Computed values

DFT (LDA) gives Cu3La2Ca(110) surface [P4/mmm] (10.0 Å thick) (remark: doubtful: it includes the strain energy of another functional's geometry) an E_surf of 0.9 J m-2. MS-PBEl predicts that the (010) surface of TiPd [P21/m] (13.6 Å film) (remark: doubtful: it includes the strain energy of another functional's geometry) has an E_surf of 1.9 J m-2.